With r2SCAN+rVV10, we obtain for the reaction Zr(NMe2)4 → Zr(NMe2)3* + NMe2* (dissociative adsorption) on clean anatase (101) face of TiO2 (periodic cell with a 1.16 nm² cross section) (remark: crowded by its periodic images; the saddle covers only a later part of the step; so low a frequency is only rough) a lower bound on the magnitude of the TS imaginary frequency of 27 1/cm.

Calculations on the etch step *AsH + HF(g) → F (on 1 In) + *AsH-H (HF splitting its H-F bond; once the site has reacted with 1 HF) on bare (110) surface of InAs (periodic slab with a lateral area of 1.57 nm²) with r2SCAN+rVV10 (remark: the saddle covers only a later part of the step; so low a frequency is only rough) yield a lower bound on the magnitude of the TS imaginary frequency of 199 1/cm.

Calculations on the etch step CHF3(g) → CHF (on 1 N) + 2 F (each on 1 Si), with the surface's Si-N parted, and Si-N and Si-N formed (CHF3 breaking its C-F bond) on clean (0001) face of beta-Si3N4 (periodic slab with a lateral area of 1.50 nm²) with r2SCAN+rVV10 (remark: the surface is metastable, as it has a lower form; so low a frequency is only rough) yield a lower bound on the magnitude of the TS imaginary frequency of 62 1/cm.

Calculations on the reaction O-GaCl2* + H2O → O-GaCl(OH)* + HCl (co-reactant's ligand exchange; following O-H* + GaCl3 → O-GaCl2* + HCl; the grafted Ga is bonded to one O and one OH of the surface) on α-cristobalite SiO2(101) at a hydroxyl coverage of 4.9 nm⁻² (one OH per silanol Si) (periodic cell with a 1.63 nm² cross section) with r2SCAN+rVV10 (remark: so low a frequency is only rough) yield a lower bound on the magnitude of the TS imaginary frequency of 106 1/cm.